{"formula": "Hf3In3Rh2", "sg": "#157", "case": "point defect Sn_{In}, site fraction 1/18", "xc": "HSEsol", "density of states within about 0.4 eV of the Fermi level [states/eV per atom]": 0.324}
{"formula": "BaIr", "sg": "#194", "xc": "r2SCAN meta-GGA", "density of states within about 0.4 eV of the Fermi level [states/eV per atom]": 1.157}
{"formula": "Pt2PdTe4Se2", "sg": "Cm", "xc": "r²SCAN+D3(BJ)", "density of states within about 0.4 eV of the Fermi level [states/eV per atom]": 0.338, "energy of mixing from Pt2PdTe6 and Pt2PdSe6 in the P-31m structure [meV/atom]": 12.07}
{"formula": "Mg2RhSr", "sg": "#160", "xc": "optPBE-vdW", "density of states within about 0.4 eV of the Fermi level [states/eV per atom]": 0.503}